DFT results

We ran transition-state theory on RPBE//r2SCAN+rVV10 on the ligand transfer F* + SiCl4 → Cl* + SiFCl3, which hands Cl to the added Zr atom (originally bonded to 6 F; already with 2 Cl in place of as many F) on β-ZrF4(100) slab with one ZrF4 unit added (A = 1.54 nm² per surface cell) (remark: r2SCAN+rVV10 missed its lab check on barriers) and found that its log10(rate/s⁻¹) per free site, from the gas at 1 Torr and 150 °C is -23.5, its log10(rate/s⁻¹) per free site, from the gas at 1 Torr and 250 °C is -19.0 and its log10(rate/s⁻¹) per free site, from the gas at 1 Torr and 350 °C is -15.9.